Simulation summary

crystal  space group  case  theory  remark  result
bare α-Al2O3(0001) slab  -  band of the Hf-O stretch of O bonded to Al and Hf (mixed with the antisymmetric Al-O stretch of O bonded to three Al and Hf; Al-O stretch of O bonded to three Al and Hf; one mode per cell) at the reacting site after the step HfCl3* → HfCl2* + Cl* (earlier: HfCl4 dissociates at its bond to Cl), simulation cell of 1.4 nm²  r2SCAN+rVV10  such values missed their lab check in r2SCAN+rVV10; other bonds also changed, which the equation doesn't show; the product may have lower forms; less sure, as it couples to atoms that were held  harmonic vibrational frequency 676 cm⁻¹
hydroxylated β-Ga2O3(010) bearing 5.8 terminal and 5.8 bridging OH groups per nm²  -  reaction O-H* + Sn(NMe2)4 → O-Sn(NMe2)3* + HNMe2 (first ligand exchange), simulation cell of area 1.37 nm²  r2SCAN+rVV10  this method missed its lab check on barriers; a lower path may exist  activation energy from the adsorbed state 0.37 eV; ΔETS (vs. separated reactants) -1.34 eV; ΔE‡_rev (adsorbed products → TS) 0.58 eV
extra Pb atom in OSG (SiCOH) in which one quarter of the bridges are CH2  -  defect charge 0, energetically preferred site of each cell, arithmetic mean over cells  PBEsol on r2SCAN geometries  not checked against measurements; the glass is a bond-switching model  solution energy relative to bulk Pb 2.22 eV; solution energy relative to a free lead atom -1.13 eV
clean p(2×2)-reconstructed Si(100) surface with asymmetric (buckled) dimers after uptake of 6.8 S atoms/nm²  -  reaction H2S(g) → S(surface) + H2(g), cell area 1.18 nm²  RPBE//r2SCAN+rVV10  r2SCAN+rVV10 missed its lab check on metals; a rebuilt layer, which a real surface needn't reach  ΔEr averaged over coverage from 0 to this value -1.23 eV
alpha-quartz silica  No. 154  Ir_i center, charge 0, spin 1/2, about C1 symmetry, nucleus: Si with 4 O at 1.64 to 2.03 Å and 1 Ir at 2.25 Å, 2.25 Å from the atom with the most spin  HSE06  the isotropic part lacks core polarization  weakest principal silicon-29 hyperfine coupling 33.0 MHz; median-magnitude eigenvalue of A(²⁹Si) 33.9 MHz; ²⁹Si HF tensor principal value Aii (largest in magnitude) 35.9 MHz
single boron atom on the clean, distorted (100) face of cubic TaN  -  -  rev-vdW-DF2  a lower site may have been missed; the adatom is metastable, as it's lower once it enters or rearranges the surface; a soft, vacancy-free slab, unlike the real crystal  shortest interatomic distance to N at the equilibrium adsorption site (lowest in energy) 1.38 Å; zad − z_top(clean) at the lowest-energy site 0.92 Å; q_Bader at the most stable adsorption site 0.22 e; abs(ms) of the adatom from Hirshfeld partitioning, lowest-energy adsorption site 0.00 μ_B
a-Ga-Zn-O (cation ratio Ga:Zn = 2:1)  -  Zn atom (bonded to 4 O; 1.90 Å from the defect) at an O vacancy (charge +2; the missing O was bonded to 2 Ga and 1 Zn; nearest metals Zn at 1.9 Å, Ga at 1.9 Å, Ga at 3.0 Å, Zn at 3.3 Å and Ga at 3.5 Å)  r²SCAN  not checked against measurements; a learned potential made the glass; without the cell's charged background, about 0.2 eV higher per unit of positive charge; with the core hole its sign may differ  ΔEB(Zn 1s, initial state) with respect to the pristine-film Zn average 0.14 eV; initial-state Zn 1s core-level binding energy shift relative to the same atom in the defect-free structure 0.60 eV
a-In–Ga–Zn–O with cation ratio In:Ga:Zn = 1:1:2  -  O atom (bonded to 2 In and 1 Zn; 3.42 Å from the defect) at an O vacancy holding one H (charge +1; as H on metal; the missing O was bonded to 2 In and 2 Zn; nearest metals Zn at 1.7 Å, In at 2.2 Å, In at 2.5 Å, Zn at 2.7 Å and Ga at 3.2 Å)  LAK on r2SCAN geometries  such values missed their lab check; a learned potential made the glass  ¹⁷O quadrupolar coupling constant C_Q 3.40 MHz
amorphous In2O3  -  O atom (neighbours In at 2.06 Å (which has 5 O), In at 2.12 Å (6 O), In at 2.15 Å (6 O); 3.86 Å from the defect) at an O vacancy (charge +2; the missing O was bonded to 4 In; nearest metals In at 2.1 Å, In at 2.1 Å, In at 2.6 Å, In at 3.0 Å and In at 3.5 Å)  r2SCAN with half a core hole  such values missed their lab check; a learned potential made the glass  defect-induced shift of the same atom's O K-edge onset -0.17 eV; O K-edge absorption centroid shift relative to the same atom without the defect 0.31 eV
a-As2Se3  -  reaction As-Se + NH3 → As-NH2 + H-Se of one molecule with one As-Se bond, one 2.43 Å bond screened for low saddle-point and product energies, nearest neighbours 3 Se for the attacked As and 2 As for the leaving Se, whose bond angle is 91°  r2SCAN+rVV10  this method missed its lab check on reaction energies; a learned potential made the glass  ΔE_rxn (vs. free molecule + empty glass, negative = favourable) 0.40 eV
wurtzite aluminum nitride  -  Pt_Al center, +1 charge state, spin-1, near-C_3v symmetry  PBEsol on HSE06 geometries  -  spin population summed over all Al atoms 0.14 electrons; spin population summed over all N atoms 1.04 electrons; spin population summed over all Pt atoms 0.83 electrons
4H-silicon carbide  No. 186  Ta_Si center, 4H polytype, charge 0, spin 1/2, on the quasi-cubic site of Si, about C1 symmetry, nucleus: C with 3 Si at 1.85 to 1.86 Å and 1 Ta at 2.08 Å, 2.08 Å from the atom with the most spin  DD-PBE0 on HSE06 geometries  not fully relaxed  isotropic ¹³C hyperfine coupling constant -8.02 MHz; axial component b of the carbon-13 hyperfine tensor (A∥ = a + 2b) 2.31 MHz; atomic spin population (Voronoi partitioning) 0.040 electrons
MoO2Cl2 adsorbed at 6.5 CH3 nm⁻² precoverage on the Si-terminated tetragonal MoSi2(112) surface  -  A = 1.24 nm²  optB88-vdW//rev-vdW-DF2  the same calculation in rev-vdW-DF2 missed its lab check on clean surfaces; the surface itself rearranges; the layer rearranges into a higher form than its reference, and a lower one may exist; it may split as it lands; the layer has a lower arrangement that the search missed; may include a further rebuilding of the surface  Ead (negative = bound) -2.67 eV
the gas-phase reaction Cr(PF3)4 → Cr(PF3)3 + PF3  -  -  ωB97M-V//PBE0-D3(BJ)  this method missed its lab check; unsure, as CCSD(T) disagrees; a ground state's spin is unsure  reaction Gibbs free energy at 500 K and 1 bar 9 kJ/mol; reaction Gibbs free energy at 700 K and 1 bar -36 kJ/mol
bare TiN(100) surface  -  C atom (in C4H10O3P; bonded to 3 H and C) of reacted BuPO3H2 (split into C4H10O3P (on Ti) and H (on Ti)), adsorbed at a surface density of 0.56 × 10¹⁴ per cm²  PBEsol ΔSCF on r2SCAN+rVV10 geometries  its lab check passed, but had no case like this; other products may be lower; the hole is probably overscreened in this small cell; a charge-transfer final state, so the main line may lie higher  BE(C 1s) relative to the Fermi edge with single-line experimental calibration 286.18 eV
polar o-phase (Pca21) ZrO2 (010) film with 6 layers of metal ions and vacuum on both sides  -  polar along c, each face carrying 2 HF per 27 Å² surface cell  r2SCAN+rVV10  not checked against measurements  average bond length in cation layer 1 from the surface (averaged over both surfaces) 2.120 Å; average bond length in cation layer 2 from the surface (averaged over both surfaces) 2.150 Å; average bond length in cation layer 3 from the surface (averaged over both surfaces) 2.150 Å
rhombohedral indium gallium zinc oxide  No. 160  Fe_In center, ordered configuration, +1 charge state, 4 unpaired spins, carrier scattering excluded, defect density 1e20 cm⁻³  r2SCAN + T-matrix and Boltzmann transport  this method missed its lab check on dopants that give free carriers; the defect's scattering is probably a little low; leaves out scattering by the defect's spin or reorientation; the change in the bonds probably reaches beyond the atoms calculated; the real, disordered material conducts heat much less well  in-plane (⊥ c) lattice thermal conductivity at 300 K 22.3 W/m-K; phonon thermal conductivity parallel to the c-axis at T = 300 K 15.1 W/m-K
Ga atom inserted into amorphous HfO2  -  Fermi level in the centre of the gap  PBEsol on r2SCAN geometries  not checked against measurements; a learned potential made the glass  thermodynamically stable charge state 3 e
rutile GeO2 (P42/mnm) with Mo on 6.25% of the Ge sites (2.2×10²¹ cm⁻³)  -  periodic array of neutral dopants, at the undoped r2SCAN lattice, no spin-orbit coupling  LAK on r2SCAN geometries  not checked against measurements  impurity potential seen by electrons 1.89 eV from EC at a crystal momentum transfer of 0.90 Å⁻¹ (rms matrix element × V_cell) 41 eV Å³
fluorinated m-HfO2(-111) holding 18.3 F/nm², after 4.6/nm² exchanges of O for 2 F  -  one impact of a neutral 50 eV Ar atom, θi = 0°, aimed at a spot 0.1 Å from the highest-lying Hf atom, trajectory line 1.35 Å from F lying 1.2 Å above the top and 1.67 Å from F lying 1.0 Å above the top, T = 0 K, evaluated at the force maximum on the projectile  HSE06 on r2SCAN geometries  not checked against measurements; one trajectory, not a mean  potential energy referenced to the undisturbed surface and a distant projectile 33.82 eV
atomic I on CO-precovered (8.6 nm⁻²) Ni/Si-terminated NiSi(111)  -  A = 1.16 nm²  rev-vdW-DF2  the surface itself rearranges; the layer rearranges into a higher form than its reference, and a lower one may exist  nearest-neighbour I_ads–Si_surf distance 2.52 Å
tetragonal P42/nmc phase of ZrO2 with 12.5% of its cations replaced by Al, one adjacent cation plane after another along the c axis of the polar phase, and 3.12% of its O atoms removed for charge neutrality  -  fully relaxed Zr28Al4O62 supercell  PBEsol  not checked against measurements; the atoms moved further after the cell was relaxed, which leaves some stress  computed band gap (counting any defect levels) 3.92 eV
Si42C10O64 model of amorphous silicon oxycarbide containing 9 at.% carbon and no hydrogen  -  reaction Si-O + H2S → Si-SH + H-O of one molecule with one Si-O bond, in the final state after cleaving one typical 1.67 Å bond of a 131° Si–O–Si bridge, attacked Si center with 3 O and 1 C ligands, leaving O linked to 2 Si  r2SCAN+rVV10  the glass is a bond-switching model  QTAIM charge of the attacked Si center 3.01 e; Bader charge of the leaving oxygen -1.46 e; net atomic charge of the molecule's S from Bader analysis -0.67 e; transferred-H Bader charge 0.64 e
gas-phase abstraction reaction Ru(C4H6)(PhEt) + O → Ru(cyclo[C(CH2CH2)CHCHCHCHCH])(CH2CHCHCH2) + OH  -  PhEt: ethylbenzene  transition-state theory with Eckart tunneling on PBE0-D3(BJ)//ωB97X-D3(BJ) (ωB97X-V for some structures)  not checked against measurements; in ωB97M-V at 300 °C it's limited by collisions, so only an upper bound; overstated, as the saddle lies below the reactants; the pair may be trapped as a complex  log₁₀[k∞(100 °C)/(cm³ molec⁻¹ s⁻¹)] -9.2; log₁₀[k∞(200 °C)/(cm³ molec⁻¹ s⁻¹)] -9.2; log₁₀[k∞(300 °C)/(cm³ molec⁻¹ s⁻¹)] -9.2; log₁₀[k∞(400 °C)/(cm³ molec⁻¹ s⁻¹)] -9.1
Mg-doped m-Hf0.25Zr0.75O2 (P21/c), 6.25 cat% Mg, with 3.12% compensating O vacancies  -  zero pressure, one Zr23Hf7Mg2O62 SQS  PBEsol  not checked against measurements  relative energy with respect to the ferroelectric Pca2_1 phase -53.7 meV per formula unit
V/Li co-substituted anatase TiO2 with 3 V and 1 Li on the Ti sublattice per 16 f.u.  -  stress-free P1 structure, lowest-energy arrangement identified, parent anatase axes, a ≤ b  r2SCAN+rVV10  this method missed its lab check; the cell is polar, so this may be a frozen ferroelectric's response  frequency of the soft mode polarized along a 71 cm⁻¹; b-axis soft-mode frequency 63 cm⁻¹; soft-mode wavenumber along c 346 cm⁻¹; soft-mode fraction of the ionic dielectric tensor component ε_ion,aa 0.16; relative contribution of the soft mode to the lattice dielectric constant along b 0.26; soft-mode dielectric strength normalised to the sum over all polar phonons (E ∥ c) 0.18
a-In–Ga–Zn–O with cation ratio In:Ga:Zn = 1:4:1  -  O atom (bonded to 3 Ga; 3.05 Å from the defect) at an O vacancy holding one H (charge -1; as H on metal; the missing O was bonded to 2 Ga; nearest metals Ga at 1.9 Å, Ga at 2.3 Å, Zn at 2.6 Å, Ga at 2.9 Å and Zn at 3.0 Å)  r²SCAN  not checked against measurements; a learned potential made the glass; metals trap two of the electrons, and in HSE06 such forms are almost never as stable as charge +1; without the cell's charged background, about 0.2 eV higher per unit of positive charge; with the core hole its sign may differ  ΔEB(O 1s, initial state) with respect to the pristine-film O average -0.28 eV; initial-state O 1s core-level binding energy shift relative to the same atom in the defect-free structure -0.29 eV
one palladium atom incorporated on the silicon sublattice of ScSi at 2.1 Å below the scandium-terminated (010) face  -  axes c < a < b  rev-vdW-DF2  this method missed its lab check on pure metals; reference state: run without spin, though it may be magnetic  seg. energy (ref. like site at depth 5.4 Å, negative favors this site) -0.17 eV
cubic IrAl  No. 221  Zr_Al center  RPBE on r2SCAN geometries  not checked against measurements; a structure wasn't relaxed in its final electronic state  dissolution energy of Zr with elemental bulk Zr and Al as reference states 0.83 eV
N replacing O near the interface of an amorphous Al2O3 layer on amorphous InGaZnO4  -  5.2 Å deep in the a-Al2O3 layer measured from interface 2, bonded to 3 Al  HSE06  one site in one model; a metastable level; includes a wider rearrangement of the stack; not converged with the cell's size; this method missed its lab check  Et − Ev (+2/+1), a-InGaZnO4 2.19 eV; EC − Et (+2/+1, a-InGaZnO4) 0.44 eV; Et − Ev (+2/+1), a-Al2O3 1.87 eV; EC − Et (+2/+1, a-Al2O3) 3.57 eV; Et − Ev (+1/0), a-InGaZnO4 2.22 eV; EC − Et (+1/0, a-InGaZnO4) 0.40 eV
H/Ge(111) at a coverage of one H on every top-layer Ge atom  -  etch step (*Ge)SiH2F → *GeF + SiH2(g) (SiH2 leaving), in-plane cell area of 1.25 nm²  HSE06-D3(BJ)//r2SCAN+rVV10 with a CCSD(T) cluster correction  r2SCAN+rVV10 missed its lab check on desorption; other bonds change too  reaction energy E_rxn with the separated products as the final state 3.76 eV
ordered Hf0.5Zr0.5O2  No. 7  nearest-neighbor V_Zr–Ta_Hf pair, chemically ordered alloy, most stable configuration at every charge state  DD-r2SCAN  its two charges lie on unlike sites or axes; not checked against measurements  (-3/-4) defect level above the top of the valence band 5.56 eV; pressure coefficient of ε(-3/-4) − EV 17 meV/GPa; rate of change with pressure of EC − ET for the (-3/-4) level -4 meV/GPa